DFT results

Crystal  Functional  Remark  Result
non-crystalline Al29.6Mg8.3Y3.8O58.3  r2SCAN+rVV10  a learned potential made the glass  mass density 3.308 g cm⁻³; modulus of elasticity 144 GPa; mean cation coordination number 4.72; average bond distance 1.911 Å; ΔE_f -3.24 eV atom⁻¹
non-crystalline Hf21.7Ti11.7O66.7  r2SCAN with HSE06's shift  a learned potential made the glass  calculated optical band gap (Tauc) 4.24 eV; real part of the refractive index at 633 nm 2.223
non-crystalline SiN0.235 (density 2.513 g/cm³)  r2SCAN+rVV10  a learned potential made the glass  modulus of elasticity 136 GPa; average number of nearest neighbors per atom 3.81; average bond distance 2.178 Å; ΔE_f -0.0914 eV atom⁻¹; pressure (p) 0.58 GPa
amorphous Y70Al11Zr10Hf9 oxide  r2SCAN+rVV10  a learned potential made the glass  mass density 5.427 g cm⁻³; modulus of elasticity 123 GPa; mean cation coordination number 6.08; average bond distance 2.219 Å; ΔE_f -3.76 eV atom⁻¹
non-crystalline Ti15.4Nb11.4Ta4O69.2  DFT-r2SCAN  a learned potential made the glass  ε(0) 24.3
non-crystalline Ta23.5Mg6Al2.2O68.2  DFT-r2SCAN  a learned potential made the glass  ε(0) 17.5
amorphous La59Al22Ti11Nb8 oxide  r2SCAN with HSE06's shift  a learned potential made the glass  calculated optical band gap (Tauc) 4.83 eV; real part of the refractive index at 633 nm 2.026
non-crystalline Zr17.3Si16O66.7  r2SCAN with HSE06's shift  a learned potential made the glass  calculated optical band gap (Tauc) 5.43 eV; real part of the refractive index at 633 nm 1.851
non-crystalline La24.3Ti10.1Hf3O62.6  r2SCAN with HSE06's shift  a learned potential made the glass  calculated optical band gap (Tauc) 4.75 eV; real part of the refractive index at 633 nm 2.106
non-crystalline Hf19.6Al10.5Si4.9O64.9  DFT-r2SCAN  a learned potential made the glass  ε(0) 13.8
non-crystalline Sn15.2Ga10In6.7Al5.2O63  r2SCAN+rVV10  a learned potential made the glass  mass density 5.970 g cm⁻³; modulus of elasticity 132 GPa; mean cation coordination number 5.33; average bond distance 2.020 Å; ΔE_f -2.00 eV atom⁻¹
non-crystalline In23.9Sn10.8Zr2.6O62.7  r2SCAN+rVV10  a learned potential made the glass  mass density 6.698 g cm⁻³; modulus of elasticity 118 GPa; mean cation coordination number 5.73; average bond distance 2.130 Å; ΔE_f -1.92 eV atom⁻¹
non-crystalline Al16.1La14.2Si8.1O61.6  DFT-r2SCAN  a learned potential made the glass  calculated E_g including tail states 4.36 eV
non-crystalline SiSe  r2SCAN with HSE06's shift  a learned potential made the glass  real part of the refractive index at 1550 nm 2.543
non-crystalline Hf20.8Sc8.2Al6.8O64.2  DFT-r2SCAN  a learned potential made the glass  ε(0) 16.7
non-crystalline HZO (Zr:Hf = 56:44)  DFT-r2SCAN  a learned potential made the glass  ε(0) 21.9
amorphous iron-cobalt-boron (82 at.% Fe, 5 at.% Co and 13 at.% B)  DFT-r2SCAN  a learned potential made the glass  mass density 7.511 g cm⁻³; average number of nearest neighbors per atom 12.4; average bond distance 2.513 Å; ΔE_f 0.0684 eV atom⁻¹
non-crystalline Si21.7Ca12.4Zr3.4O62.5  DFT-r2SCAN  a learned potential made the glass  ε(0) 8.07
non-crystalline silicon-tellurium-selenium (34 at.% Si, 29 at.% Te and 37 at.% Se)  r2SCAN+rVV10  a learned potential made the glass  mass density 3.759 g cm⁻³; modulus of elasticity 14.9 GPa; average number of nearest neighbors per atom 2.68; average bond distance 2.399 Å; ΔE_f -0.213 eV atom⁻¹
non-crystalline Ta22.6La5.8Si2.1O69.5  r2SCAN+rVV10  a learned potential made the glass  mass density 7.261 g cm⁻³; modulus of elasticity 91.4 GPa; mean cation coordination number 5.98; average bond distance 2.087 Å; ΔE_f -3.18 eV atom⁻¹
non-crystalline antimony-tellurium-sulfur (5 at.% Sb, 65 at.% Te and 30 at.% S)  r2SCAN+rVV10  a learned potential made the glass  mass density 5.032 g cm⁻³; modulus of elasticity 17.9 GPa; average number of nearest neighbors per atom 2.29; average bond distance 2.665 Å; ΔE_f 0.0974 eV atom⁻¹
amorphous Si81Sr19 oxide  r2SCAN with HSE06's shift  a learned potential made the glass  calculated optical band gap (Tauc) 6.53 eV; real part of the refractive index at 633 nm 1.539
amorphous Si60Na30Zr10 oxide  DFT-r2SCAN  a learned potential made the glass  ε(0) 6.95
amorphous Zr45Y22Al17Ba16 oxide  r2SCAN with HSE06's shift  a learned potential made the glass  calculated optical band gap (Tauc) 5.24 eV; real part of the refractive index at 633 nm 2.003